Relaxed structures from a DFT study of the aqueous equilibrium [Fe(C3H2O4)(H2O)4] + C3H2O4²⁻ ⇌ [Fe(C3H2O4)2(H2O)2]²⁻ + 2 H2O; ligand, in any protonation state: malonate

They can include metastable forms and fragments. Learned potentials proposed many of the starting structures.

A dissolved species (6 C, 1 Fe, 8 H and 10 O atoms, charge -2, quintet), relaxed in B3LYP-D4 in a continuum of water:
25
pbc="F F F"
Fe -0.117 -0.47 0.719
O 1.416 -0.608 -0.767
C 1.241 -0.891 -1.997
O 2.171 -0.974 -2.831
C -0.195 -1.118 -2.483
C -1.014 -2.112 -1.657
O -1.102 -1.915 -0.394
O -1.58 -3.058 -2.241
H -0.708 -0.144 -2.41
H -0.188 -1.427 -3.533
O -1.27 1.151 -0.064
C -0.86 2.345 -0.235
O -1.569 3.263 -0.706
C 0.593 2.665 0.138
C 1.022 2.208 1.533
O 0.865 0.973 1.834
O 1.526 3.042 2.313
H 1.227 2.124 -0.585
H 0.778 3.738 0.026
O 0.992 -2.05 1.853
O -1.69 -0.681 2.3
H 1.952 -2.025 1.714
H -2.577 -0.433 1.993
H 0.877 -2.03 2.816
H -1.791 -1.574 2.664

A dissolved species (6 C, 1 Fe, 10 H and 11 O atoms, charge -2, quintet), relaxed in B3LYP-D4 in a continuum of water:
28
pbc="F F F"
Fe -0.352 0.327 -0.32
O 1.506 -0.614 -0.674
C 2.494 -0.07 -1.266
O 2.377 0.689 -2.266
C 3.873 -0.313 -0.691
C 4.251 0.701 0.41
O 3.354 1.463 0.884
O 5.448 0.699 0.784
H 3.921 -1.314 -0.235
H 4.636 -0.258 -1.48
O -5.245 -1.965 1.795
C -4.226 -1.424 1.302
O -4.141 -0.2 0.984
C -3.001 -2.342 1.075
C -1.846 -1.574 0.492
O -1.745 -1.426 -0.76
O -1.036 -0.971 1.27
H -3.31 -3.152 0.397
H -2.727 -2.784 2.043
O -0.194 1.107 -2.292
O 0.728 1.702 0.887
O -2.242 1.399 -0.04
H 0.801 1.04 -2.452
H -0.439 2.04 -2.396
H 1.726 1.603 0.84
H 0.533 2.648 0.817
H -2.947 0.809 0.356
H -2.193 2.178 0.534

A dissolved species (6 C, 1 Fe, 6 H and 9 O atoms, charge -2, quintet), relaxed in B3LYP-D4 in a continuum of water:
22
pbc="F F F"
Fe 0.16 0.631 0.454
O 1.221 -1.102 -0.114
C 1.196 -2.219 0.505
O 1.826 -3.231 0.134
C 0.319 -2.317 1.759
C 0.531 -1.2 2.779
O 0.414 0.014 2.368
O 0.781 -1.491 3.962
H 0.461 -3.291 2.239
H -0.728 -2.246 1.417
O -1.593 0.411 -0.562
C -1.746 0.473 -1.834
O -2.86 0.409 -2.389
C -0.494 0.593 -2.707
C 0.506 1.689 -2.325
O 0.895 1.754 -1.106
O 0.924 2.454 -3.216
H -0.788 0.714 -3.755
H 0.045 -0.366 -2.61
O -0.509 2.557 1.376
H -0.706 2.496 2.324
H 0.146 3.269 1.301

A dissolved species (6 C, 1 Fe, 4 H and 8 O atoms, charge -2, quintet), relaxed in B3LYP-D4 in a continuum of water:
19
pbc="F F F"
Fe 0.094 0.36 0.146
O -0.359 0.588 2.089
C -1.453 0.25 2.677
O -1.681 0.498 3.873
C -2.496 -0.531 1.872
C -2.829 -0.004 0.475
O -1.85 0.246 -0.324
O -4.019 0.129 0.147
H -2.078 -1.544 1.731
H -3.415 -0.624 2.459
O 2.368 2.138 -2.808
C 1.859 1.296 -2.049
O 0.935 1.586 -1.202
C 2.315 -0.162 -2.153
C 2.59 -0.9 -0.841
O 1.687 -0.855 0.076
O 3.645 -1.543 -0.719
H 1.491 -0.706 -2.649
H 3.196 -0.223 -2.8

A dissolved species (6 C, 1 Fe, 8 H and 10 O atoms, charge -2, quintet), relaxed in B3LYP-D4 in a continuum of water:
25
pbc="F F F"
Fe -0.154 -0.694 0.495
O 1.744 -0.536 1.309
C 2.767 0.034 0.79
O 3.905 -0.009 1.301
C 2.568 0.826 -0.503
C 1.906 0.053 -1.65
O 0.83 -0.582 -1.398
O 2.438 0.099 -2.782
H 1.893 1.666 -0.262
H 3.526 1.239 -0.837
O -2.061 -0.853 -0.296
C -2.745 0.077 -0.852
O -3.939 -0.061 -1.187
C -2.044 1.407 -1.138
C -1.399 2.076 0.082
O -0.621 1.372 0.804
O -1.649 3.283 0.3
H -1.226 1.192 -1.847
H -2.744 2.1 -1.616
O 0.046 -2.919 0.339
O -0.971 -1.068 2.551
H 0.029 -3.239 -0.577
H -0.959 -0.275 3.111
H -0.633 -3.439 0.798
H -0.509 -1.747 3.068

A dissolved species (6 C, 1 Fe, 6 H and 9 O atoms, charge -2, quintet), relaxed in B3LYP-D4 in a continuum of water:
22
pbc="F F F"
Fe 0.084 0.617 0.451
O 1.259 -1.055 -0.077
C 1.304 -2.157 0.568
O 1.998 -3.136 0.222
C 0.431 -2.283 1.822
C 0.565 -1.132 2.817
O 0.368 0.062 2.378
O 0.831 -1.38 4.006
H 0.633 -3.235 2.325
H -0.618 -2.288 1.476
O -1.603 0.275 -0.635
C -1.718 0.348 -1.91
O -2.806 0.216 -2.502
C -0.45 0.566 -2.74
C 0.467 1.717 -2.31
O 0.808 1.79 -1.077
O 0.868 2.517 -3.179
H -0.719 0.687 -3.794
H 0.147 -0.358 -2.643
O -0.761 2.493 1.333
H -0.206 3.273 1.174
H -0.881 2.461 2.296

A dissolved species (6 C, 1 Fe, 10 H and 11 O atoms, charge -2, quintet), relaxed in B3LYP-D4 in a continuum of water:
28
pbc="F F F"
Fe 0.23 -0.012 -1.355
O 0.458 -1.917 -0.473
C -0.412 -2.557 0.206
O -0.216 -3.696 0.684
C -1.758 -1.876 0.48
C -2.452 -1.248 -0.728
O -1.783 -0.423 -1.447
O -3.644 -1.534 -0.955
H -1.548 -1.057 1.189
H -2.437 -2.584 0.968
O 0.059 1.086 0.479
C 0.938 1.34 1.36
O 2.182 1.216 1.17
C 0.448 1.796 2.719
C 0.107 0.621 3.664
O 0.372 -0.552 3.288
O -0.413 0.933 4.77
H -0.454 2.416 2.608
H 1.219 2.404 3.217
O -0.031 1.906 -2.433
O 2.369 0.318 -1.256
O 0.575 -0.904 -3.361
H 2.7 0.997 -1.863
H -0.433 2.602 -1.889
H 1.28 -1.569 -3.404
H 2.443 0.707 -0.325
H 0.774 -0.278 -4.076
H -0.573 1.866 -3.237

A dissolved species (6 C, 1 Fe, 4 H and 8 O atoms, charge -2, quintet), relaxed in B3LYP-D4 in a continuum of water:
19
pbc="F F F"
Fe 0.164 -0.092 0.333
O 1.918 0.817 0.694
C 2.201 2.059 0.514
O 3.289 2.558 0.849
C 1.165 2.943 -0.184
C -0.279 2.84 0.312
O -0.795 1.667 0.424
O -0.911 3.882 0.553
H 1.492 3.987 -0.15
H 1.153 2.624 -1.243
O -1.899 -3.34 1.83
C -1.394 -2.515 1.051
O -0.824 -1.433 1.451
C -1.491 -2.765 -0.456
C -0.221 -2.55 -1.282
O 0.43 -1.452 -1.116
O 0.117 -3.418 -2.105
H -1.879 -3.773 -0.635
H -2.235 -2.042 -0.84

A dissolved species with 12 outer waters (6 C, 1 Fe, 32 H and 22 O atoms, charge -2, quintet), relaxed in B3LYP-D4 in a continuum of water:
61
pbc="F F F"
Fe 0.144 -0.232 0.217
O 1.788 -0.195 -1.166
C 1.808 -0.604 -2.371
O 2.834 -0.601 -3.091
C 0.5 -1.091 -2.992
C -0.324 -2.066 -2.158
O -0.482 -1.848 -0.92
O -0.853 -3.049 -2.741
H -0.133 -0.196 -3.126
H 0.693 -1.516 -3.982
O -1.047 1.153 -0.936
C -0.824 2.399 -1.061
O -1.649 3.212 -1.541
C 0.533 2.924 -0.587
C 0.781 2.668 0.897
O 0.791 1.451 1.295
O 0.969 3.644 1.654
H 1.31 2.384 -1.149
H 0.613 3.995 -0.796
O 1.263 -1.555 1.558
O -1.594 -0.487 1.544
H 2.186 -1.258 1.766
H -2.105 0.359 1.658
H 0.808 -1.638 2.422
H -1.308 -0.766 2.444
O 5.315 0.15 -2.269
H 4.411 -0.148 -2.557
H 5.815 -0.668 -2.126
O 0.448 3.64 4.337
H 0.666 3.662 3.37
H 1.114 4.205 4.756
O -3.598 -2.008 0.296
H -2.848 -1.598 0.781
H -3.232 -2.815 -0.136
O -3.387 -0.084 -1.719
H -3.507 -0.79 -1.043
H -2.517 0.325 -1.494
O -2.635 -4.252 -1.061
H -3.333 -4.634 -1.614
H -1.988 -3.853 -1.7
O 3.906 1.051 -0.019
H 3.099 0.658 -0.438
H 4.6 0.826 -0.676
O -4.131 2.379 -0.645
H -3.314 2.775 -1.032
H -4.109 1.468 -1.019
O 3.781 -0.658 2.079
H 3.925 -0.027 1.324
H 4.452 -1.346 1.965
O 1.194 0.967 3.968
H 0.92 1.832 4.343
H 1.112 1.123 2.995
O -0.316 -1.231 3.841
H -0.533 -1.689 4.667
H 0.188 -0.408 4.082
O -0.52 -3.686 -5.377
H -1.026 -4.506 -5.477
H -0.627 -3.441 -4.425
O -2.954 1.838 1.782
H -3.64 1.814 2.465
H -3.434 2.04 0.938

A dissolved species with 12 outer waters (6 C, 1 Fe, 32 H and 22 O atoms, charge -2, quintet), relaxed in B3LYP-D4 in a continuum of water:
61
pbc="F F F"
Fe -0.01 -0.238 0.677
O 1.945 -0.33 -0.228
C 2.208 -0.946 -1.313
O 3.359 -1.324 -1.635
C 1.055 -1.221 -2.274
C -0.087 -2.061 -1.711
O -0.399 -1.934 -0.48
O -0.705 -2.828 -2.486
H 0.606 -0.249 -2.541
H 1.429 -1.686 -3.193
O -0.94 1.024 -0.808
C -0.8 2.282 -0.903
O -1.654 3.034 -1.439
C 0.48 2.899 -0.35
C 0.683 2.704 1.153
O 0.472 1.542 1.646
O 1.073 3.667 1.842
H 1.327 2.39 -0.841
H 0.526 3.965 -0.591
O 0.698 -1.546 2.329
O -1.999 -0.275 1.624
H 1.385 -2.203 2.032
H -2.689 -0.304 0.926
H 1.141 -0.966 2.989
H -2.111 -1.086 2.172
O -3.463 -2.76 -1.777
H -2.531 -2.862 -2.068
H -3.504 -1.827 -1.466
O 3.817 0.456 1.619
H 3.145 0.229 0.93
H 3.304 0.49 2.45
O -3.385 -0.143 -0.805
H -3.973 0.614 -1.016
H -2.488 0.245 -0.962
O -1.785 -2.642 3.023
H -0.842 -2.384 2.913
H -1.979 -3.166 2.21
O -0.149 -3.051 -5.161
H -0.858 -3.617 -5.499
H -0.339 -2.964 -4.195
O 4.719 -2.01 0.66
H 4.579 -1.188 1.18
H 4.334 -1.766 -0.218
O -1.482 5.768 -1.441
H -1.521 4.78 -1.443
H -2.211 6.041 -2.015
O -2.058 -3.853 0.544
H -1.393 -3.213 0.189
H -2.824 -3.675 -0.035
O 2.482 -3.366 1.461
H 3.335 -2.924 1.207
H 2.724 -4.021 2.133
O 1.87 0.528 3.71
H 1.748 0.874 4.606
H 1.312 1.086 3.112
O -4.326 2.384 -1.564
H -3.366 2.621 -1.531
H -4.74 2.924 -0.874
O 1.446 6.203 0.862
H 1.318 5.282 1.199
H 2.089 6.597 1.468
